First-principles data

GdPd2In in Fm-3m / DFT-r2SCAN / net magnetization: 1.83 μB/atom